When La7Al (P4/mmm) is calculated with DFT-r2SCAN, the ΔEf is -0.09 eV per atom. We ran DFT-r2SCAN on La2ZnSiO6 (R-3, no. 148) and found that its volume per atom is 11.2 Å³ per atom.